First-principles data

compound	case	theory	remark	C_Q(²H) [MHz]	quadrupolar asymmetry
amorphous multicomponent oxide with In, Ga and Zn cations in a mole ratio of 3:1:2	H atom (neighbours Ga at 1.73 Å (which has 4 O), In at 1.92 Å (4 O), In at 2.35 Å (6 O); nearest O at 2.28 and 2.37 Å) at interstitial H (charge -1; as H on metal; nearest metals Ga at 1.7 Å, In at 1.9 Å, In at 2.3 Å, Zn at 3.2 Å and Ga at 3.5 Å)	DFT (r2SCAN)	such values missed their lab check, which had only other elements; a learned potential made the glass; usually not the lowest form at this charge	-0.042	0.86
amorphous Ga-Zn-O with Ga:Zn = 1:1	H atom (neighbours Zn at 1.54 Å (which has 2 O), Zn at 1.79 Å (4 O); nearest O at 2.26 and 2.61 Å) at an O vacancy holding one H (charge +1; as H on metal; the missing O was bonded to 1 Ga and 3 Zn; nearest metals Zn at 2.0 Å, Zn at 2.0 Å, Ga at 2.1 Å, Zn at 2.1 Å and Ga at 3.2 Å)	HSE06 on r²SCAN geometries	such values missed their lab check, which had only other elements; a learned potential made the glass	0.101	0.05
amorphous In-Ga-O with In:Ga = 1:2	H atom (of a hydroxyl; nearest O at 0.970 and 1.94 Å; its O has In at 2.18 Å (which has 5 O), In at 2.21 Å (5 O)) at interstitial H (charge -1; as a hydroxyl; nearest metals Ga at 2.3 Å, In at 2.5 Å, In at 2.5 Å, In at 2.8 Å and Ga at 3.1 Å)	HSE06 on r²SCAN geometries	such values missed their lab check, which had only other elements; a learned potential made the glass; metals trap two of the electrons, and in HSE06 such forms are almost never as stable as charge +1; includes a lasting rearrangement of the glass	0.276	0.11
amorphous multicomponent oxide with In, Ga and Zn cations in a mole ratio of 2:1:3	H atom (neighbours Zn at 1.87 Å (which has 4 O), In at 1.88 Å (5 O), Zn at 2.08 Å (4 O), Zn at 2.17 Å (4 O); nearest O at 2.35 and 2.40 Å) at interstitial H (charge -1; as H on metal; nearest metals Zn at 1.9 Å, In at 1.9 Å, Zn at 2.1 Å, Zn at 2.2 Å and In at 3.4 Å)	HSE06 on r²SCAN geometries	such values missed their lab check, which had only other elements; a learned potential made the glass; usually not the lowest form at this charge; includes a lasting rearrangement of the glass	-0.027	0.66
amorphous Ga-Zn-O with Ga:Zn = 1:2	H atom (neighbours Ga at 1.52 Å (which has 3 O); nearest O at 2.26 and 2.76 Å) at interstitial H (charge -1; as H on metal; nearest metals Ga at 1.5 Å, Ga at 2.6 Å, Zn at 2.9 Å, Zn at 3.0 Å and Ga at 3.1 Å)	DFT (r2SCAN)	such values missed their lab check, which had only other elements; a learned potential made the glass; usually not the lowest form at this charge; includes a lasting rearrangement of the glass	0.081	0.09
amorphous Ga-Zn-O with Ga:Zn = 2:1	H atom (of a hydroxyl; nearest O at 0.971 and 2.10 Å; its O has Ga at 1.93 Å (which has 5 O), Zn at 2.18 Å (5 O), Zn at 2.24 Å (5 O)) at interstitial H (charge +1; as a hydroxyl; nearest metals Ga at 2.3 Å, Zn at 2.6 Å, Zn at 2.6 Å, Ga at 3.0 Å and Zn at 3.3 Å)	LAK on r²SCAN geometries	such values missed their lab check, which had only other elements; a learned potential made the glass	0.285	0.04
amorphous In-Ga-Zn oxide (In:Ga:Zn = 4:1:1)	H atom (of a hydroxyl; nearest O at 0.980 and 1.81 Å; its O has In at 2.20 Å (which has 6 O), In at 2.32 Å (6 O)) at interstitial H (charge -1; as a hydroxyl; nearest metals In at 2.5 Å, In at 2.7 Å, In at 2.8 Å, In at 3.2 Å and In at 3.3 Å)	HSE06 on r²SCAN geometries	such values missed their lab check, which had only other elements; a learned potential made the glass; metals trap two of the electrons, and in HSE06 such forms are almost never as stable as charge +1; includes a lasting rearrangement of the glass	0.250	0.11
Ga2O3 (amorphous)	H atom (of a hydroxyl; nearest O at 1.015 and 1.60 Å; its O has Ga at 1.88 Å (which has 4 O), Ga at 1.88 Å (5 O)) at interstitial H (charge -1; as a hydroxyl; nearest metals Ga at 2.4 Å, Ga at 2.4 Å, Ga at 2.5 Å, Ga at 3.0 Å and Ga at 3.2 Å)	DFT (r2SCAN)	such values missed their lab check, which had only other elements; a learned potential made the glass; metals trap two of the electrons	0.160	0.17